First-principles data

According to G0W0@ωB97X-D3(BJ)//ωB97X-D3(BJ), gaseous PtMe2(PMe3) (name: dimethyl(trimethylphosphine)platinum) (remark: not checked against measurements) has an ionisation energy of occupied level 13, counted from the highest, degenerate levels grouped of 15.7 eV, an ionisation energy of occupied level 14, counted from the highest, degenerate levels grouped of 18.3 eV, an ionisation energy of occupied level 15, counted from the highest, degenerate levels grouped of 20.4 eV, an ionisation energy of occupied level 16, counted from the highest, degenerate levels grouped of 21.6 eV, an ionisation energy of occupied level 17, counted from the highest, degenerate levels grouped of 22.9 eV and an ionisation energy of occupied level 18, counted from the highest, degenerate levels grouped of 24.7 eV. At the G0W0@ωB97X-D3(BJ)//ωB97X-D3(BJ) level, gaseous NiO(OH) (name: hydroxooxonickel) (remark: not checked against measurements) shows an ionisation energy of occupied level 13, counted from the highest, degenerate levels grouped of 13.5 eV, an ionisation energy of occupied level 14, counted from the highest, degenerate levels grouped of 14.8 eV, an ionisation energy of occupied level 15, counted from the highest, degenerate levels grouped of 15.3 eV, an ionisation energy of occupied level 16, counted from the highest, degenerate levels grouped of 15.5 eV, an ionisation energy of occupied level 17, counted from the highest, degenerate levels grouped of 16.8 eV and an ionisation energy of occupied level 18, counted from the highest, degenerate levels grouped of 17.3 eV. At the G0W0@ωB97X-D3(BJ)//ωB97X-D3(BJ) level, gaseous Se(iPr) (name: isopropylselenium) (remark: not checked against measurements) shows an ionisation energy of occupied level 13, counted from the highest, degenerate levels grouped of 21.9 eV, an ionisation energy of occupied level 14, counted from the highest, degenerate levels grouped of 22.8 eV and an ionisation energy of occupied level 15, counted from the highest, degenerate levels grouped of 25.6 eV. At the G0W0@ωB97X-D3(BJ)//ωB97X-D3(BJ) level, gaseous MoCp2 (name: bis(cyclopentadienyl)molybdenum) (remark: not checked against measurements) shows an ionisation energy of occupied level 13, counted from the highest, degenerate levels grouped of 17.8 eV, an ionisation energy of occupied level 14, counted from the highest, degenerate levels grouped of 22.3 eV, an ionisation energy of occupied level 15, counted from the highest, degenerate levels grouped of 26.6 eV and an ionisation energy of occupied level 16, counted from the highest, degenerate levels grouped of 26.9 eV. At the G0W0@ωB97X-D3(BJ)//ωB97X-D3(BJ) level, gaseous BMe3(thf) (name: trimethyl(tetrahydrofuran)boron) shows an ionisation energy of occupied level 13, counted from the highest, degenerate levels grouped of 15.7 eV, an ionisation energy of occupied level 14, counted from the highest, degenerate levels grouped of 15.8 eV, an ionisation energy of occupied level 15, counted from the highest, degenerate levels grouped of 17.7 eV and an ionisation energy of occupied level 16, counted from the highest, degenerate levels grouped of 18.0 eV. At the G0W0@ωB97X-D3(BJ)//ωB97X-D3(BJ) level, gaseous Ti(NMe2)2(OH)2 (name: bis(dimethylamido)dihydroxotitanium) (remark: not checked against measurements) shows an ionisation energy of occupied level 13, counted from the highest, degenerate levels grouped of 16.0 eV, an ionisation energy of occupied level 14, counted from the highest, degenerate levels grouped of 19.8 eV, an ionisation energy of occupied level 15, counted from the highest, degenerate levels grouped of 22.8 eV, an ionisation energy of occupied level 16, counted from the highest, degenerate levels grouped of 27.0 eV and an ionisation energy of occupied level 17, counted from the highest, degenerate levels grouped of 29.5 eV. According to G0W0@ωB97X-D3(BJ)//ωB97X-D3(BJ), gaseous Se(NH2)(OtBu) (name: amido(tert-butoxo)selenium) has an ionisation energy of occupied level 13, counted from the highest, degenerate levels grouped of 17.2 eV and an ionisation energy of occupied level 14, counted from the highest, degenerate levels grouped of 18.3 eV. At the G0W0@ωB97X-D3(BJ)//ωB97X-D3(BJ) level, gaseous ZrCp(NMe2) (name: (cyclopentadienyl)(dimethylamido)zirconium) (remark: not checked against measurements) shows an ionisation energy of occupied level 13, counted from the highest, degenerate levels grouped of 15.4 eV, an ionisation energy of occupied level 14, counted from the highest, degenerate levels grouped of 17.4 eV, an ionisation energy of occupied level 15, counted from the highest, degenerate levels grouped of 17.8 eV, an ionisation energy of occupied level 16, counted from the highest, degenerate levels grouped of 19.6 eV, an ionisation energy of occupied level 17, counted from the highest, degenerate levels grouped of 22.4 eV and an ionisation energy of occupied level 18, counted from the highest, degenerate levels grouped of 26.7 eV. According to G0W0@ωB97X-D3(BJ)//ωB97X-D3(BJ), gaseous SiCl3(OtBu) (name: (tert-butoxy)trichlorosilane) has an ionisation energy of occupied level 13, counted from the highest, degenerate levels grouped of 16.1 eV, an ionisation energy of occupied level 14, counted from the highest, degenerate levels grouped of 16.5 eV, an ionisation energy of occupied level 15, counted from the highest, degenerate levels grouped of 17.5 eV and an ionisation energy of occupied level 16, counted from the highest, degenerate levels grouped of 19.9 eV. According to G0W0@ωB97X-D3(BJ)//ωB97X-D3(BJ), gaseous Co(allyl)(CO)2 (name: (allyl)dicarbonylcobalt) (remark: not checked against measurements) has an ionisation energy of occupied level 13, counted from the highest, degenerate levels grouped of 18.9 eV, an ionisation energy of occupied level 14, counted from the highest, degenerate levels grouped of 22.0 eV, an ionisation energy of occupied level 15, counted from the highest, degenerate levels grouped of 25.7 eV and an ionisation energy of occupied level 16, counted from the highest, degenerate levels grouped of 34.5 eV. At the G0W0@ωB97X-D3(BJ)//ωB97X-D3(BJ) level, gaseous MnO2Cl (name: chlorodioxomanganese) (remark: not checked against measurements; a ground state's spin is unsure) shows an ionisation energy of occupied level 13, counted from the highest, degenerate levels grouped of 14.9 eV, an ionisation energy of occupied level 14, counted from the highest, degenerate levels grouped of 15.1 eV, an ionisation energy of occupied level 15, counted from the highest, degenerate levels grouped of 15.2 eV, an ionisation energy of occupied level 16, counted from the highest, degenerate levels grouped of 15.6 eV, an ionisation energy of occupied level 17, counted from the highest, degenerate levels grouped of 15.7 eV and an ionisation energy of occupied level 18, counted from the highest, degenerate levels grouped of 16.1 eV. At the G0W0@ωB97X-D3(BJ)//ωB97X-D3(BJ) level, gaseous Zr(CH2tBu)Cl3 (name: trichloro(neopentyl)zirconium) (remark: not checked against measurements) shows an ionisation energy of occupied level 13, counted from the highest, degenerate levels grouped of 18.1 eV, an ionisation energy of occupied level 14, counted from the highest, degenerate levels grouped of 21.7 eV, an ionisation energy of occupied level 15, counted from the highest, degenerate levels grouped of 22.6 eV, an ionisation energy of occupied level 16, counted from the highest, degenerate levels grouped of 24.4 eV, an ionisation energy of occupied level 17, counted from the highest, degenerate levels grouped of 26.0 eV and an ionisation energy of occupied level 18, counted from the highest, degenerate levels grouped of 38.2 eV. At the G0W0@ωB97X-D3(BJ)//ωB97X-D3(BJ) level, gaseous Se(tBu)2 (name: bis(tert-butyl)selenium) shows an ionisation energy of occupied level 13, counted from the highest, degenerate levels grouped of 18.3 eV. At the G0W0@ωB97X-D3(BJ)//ωB97X-D3(BJ) level, gaseous Ru(EtCp)Et(CO)2 (name: dicarbonyl(ethyl)(ethylcyclopentadienyl)ruthenium) (remark: not checked against measurements) shows an ionisation energy of occupied level 13, counted from the highest, degenerate levels grouped of 14.8 eV, an ionisation energy of occupied level 14, counted from the highest, degenerate levels grouped of 15.1 eV, an ionisation energy of occupied level 15, counted from the highest, degenerate levels grouped of 15.2 eV, an ionisation energy of occupied level 16, counted from the highest, degenerate levels grouped of 15.4 eV, an ionisation energy of occupied level 17, counted from the highest, degenerate levels grouped of 15.7 eV and an ionisation energy of occupied level 18, counted from the highest, degenerate levels grouped of 17.2 eV. At the G0W0@ωB97X-D3(BJ)//ωB97X-D3(BJ) level, gaseous [TaCl5]2 (name: tantalum pentachloride dimer) (remark: not checked against measurements) shows an ionisation energy of occupied level 13, counted from the highest, degenerate levels grouped of 15.2 eV, an ionisation energy of occupied level 14, counted from the highest, degenerate levels grouped of 15.6 eV, an ionisation energy of occupied level 15, counted from the highest, degenerate levels grouped of 24.8 eV, an ionisation energy of occupied level 16, counted from the highest, degenerate levels grouped of 25.3 eV, an ionisation energy of occupied level 17, counted from the highest, degenerate levels grouped of 25.7 eV and an ionisation energy of occupied level 18, counted from the highest, degenerate levels grouped of 26.3 eV. At the G0W0@ωB97X-D3(BJ)//ωB97X-D3(BJ) level, gaseous BMe2(tBu) (name: (tert-butyl)dimethylborane) (remark: not checked against measurements) shows an ionisation energy of occupied level 13, counted from the highest, degenerate levels grouped of 21.8 eV, an ionisation energy of occupied level 14, counted from the highest, degenerate levels grouped of 22.3 eV, an ionisation energy of occupied level 15, counted from the highest, degenerate levels grouped of 22.8 eV and an ionisation energy of occupied level 16, counted from the highest, degenerate levels grouped of 25.2 eV. According to G0W0@ωB97X-D3(BJ)//ωB97X-D3(BJ), gaseous Sb(vinyl)2 (name: divinylantimony) (remark: not checked against measurements) has an ionisation energy of occupied level 13, counted from the highest, degenerate levels grouped of 16.9 eV, an ionisation energy of occupied level 14, counted from the highest, degenerate levels grouped of 18.7 eV, an ionisation energy of occupied level 15, counted from the highest, degenerate levels grouped of 19.6 eV and an ionisation energy of occupied level 16, counted from the highest, degenerate levels grouped of 24.2 eV. According to G0W0@ωB97X-D3(BJ)//ωB97X-D3(BJ), gaseous (CF3CO)2O (name: trifluoroacetic anhydride) has an ionisation energy of occupied level 13, counted from the highest, degenerate levels grouped of 18.2 eV and an ionisation energy of occupied level 14, counted from the highest, degenerate levels grouped of 19.0 eV. According to G0W0@ωB97X-D3(BJ)//ωB97X-D3(BJ), gaseous YCl2(NEtMe) (name: dichloro(ethylmethylamido)yttrium) (remark: not checked against measurements) has an ionisation energy of occupied level 13, counted from the highest, degenerate levels grouped of 16.2 eV, an ionisation energy of occupied level 14, counted from the highest, degenerate levels grouped of 19.5 eV, an ionisation energy of occupied level 15, counted from the highest, degenerate levels grouped of 21.7 eV, an ionisation energy of occupied level 16, counted from the highest, degenerate levels grouped of 23.5 eV, an ionisation energy of occupied level 17, counted from the highest, degenerate levels grouped of 24.3 eV and an ionisation energy of occupied level 18, counted from the highest, degenerate levels grouped of 27.3 eV. At the G0W0@ωB97X-D3(BJ)//ωB97X-D3(BJ) level, gaseous GeCl2(OiPr) (name: dichloro(isopropoxo)germanium) (remark: not checked against measurements) shows an ionisation energy of occupied level 13, counted from the highest, degenerate levels grouped of 13.5 eV, an ionisation energy of occupied level 14, counted from the highest, degenerate levels grouped of 13.8 eV, an ionisation energy of occupied level 15, counted from the highest, degenerate levels grouped of 14.2 eV, an ionisation energy of occupied level 16, counted from the highest, degenerate levels grouped of 14.2 eV, an ionisation energy of occupied level 17, counted from the highest, degenerate levels grouped of 15.2 eV and an ionisation energy of occupied level 18, counted from the highest, degenerate levels grouped of 15.4 eV. According to G0W0@ωB97X-D3(BJ)//ωB97X-D3(BJ), gaseous Co(PF3)2 (name: bis(trifluorophosphine)cobalt) (remark: not checked against measurements) has an ionisation energy of occupied level 13, counted from the highest, degenerate levels grouped of 15.8 eV, an ionisation energy of occupied level 14, counted from the highest, degenerate levels grouped of 16.3 eV, an ionisation energy of occupied level 15, counted from the highest, degenerate levels grouped of 17.4 eV, an ionisation energy of occupied level 16, counted from the highest, degenerate levels grouped of 18.6 eV, an ionisation energy of occupied level 17, counted from the highest, degenerate levels grouped of 19.4 eV and an ionisation energy of occupied level 18, counted from the highest, degenerate levels grouped of 22.5 eV. According to G0W0@ωB97X-D3(BJ)//ωB97X-D3(BJ), gaseous RuCp2 (name: bis(cyclopentadienyl)ruthenium) (remark: not checked against measurements) has an ionisation energy of occupied level 13, counted from the highest, degenerate levels grouped of 26.8 eV. At the G0W0@ωB97X-D3(BJ)//ωB97X-D3(BJ) level, gaseous Co(CO)2(NO)(py) (name: dicarbonyl(nitrosyl)(pyridine)cobalt) (remark: not checked against measurements; spin-contaminated) shows an ionisation energy of occupied level 13, counted from the highest, degenerate levels grouped of 13.8 eV, an ionisation energy of occupied level 14, counted from the highest, degenerate levels grouped of 14.2 eV, an ionisation energy of occupied level 15, counted from the highest, degenerate levels grouped of 14.4 eV, an ionisation energy of occupied level 16, counted from the highest, degenerate levels grouped of 14.7 eV, an ionisation energy of occupied level 17, counted from the highest, degenerate levels grouped of 14.7 eV and an ionisation energy of occupied level 18, counted from the highest, degenerate levels grouped of 14.8 eV. According to G0W0@ωB97X-D3(BJ)//ωB97X-D3(BJ), gaseous NiH(iPr-amd) (name: (N,N'-diisopropylacetamidinato)hydridonickel) (remark: not checked against measurements) has an ionisation energy of occupied level 13, counted from the highest, degenerate levels grouped of 12.0 eV, an ionisation energy of occupied level 14, counted from the highest, degenerate levels grouped of 12.0 eV, an ionisation energy of occupied level 15, counted from the highest, degenerate levels grouped of 12.2 eV, an ionisation energy of occupied level 16, counted from the highest, degenerate levels grouped of 12.2 eV, an ionisation energy of occupied level 17, counted from the highest, degenerate levels grouped of 12.2 eV and an ionisation energy of occupied level 18, counted from the highest, degenerate levels grouped of 12.3 eV.